First-principles data

Si dangling bond with three C neighbors and an added F atom near the 4H-SiC(0001)/Al2O3 interface, 0.9 Å into the 4H-SiC from interface 1, the Si face, (0001), of 4H-SiC against Al2O3 by DFT (r2SCAN) (remark: one site in one model; the site was built around H, so may be tight; a lower structure may be missing; not checked against measurements) => binding energy (positive if bound) relative to interstitial F 4.8 Å into the 4H-SiC (Fermi level at the VBM of 4H-SiC) 5.47 eV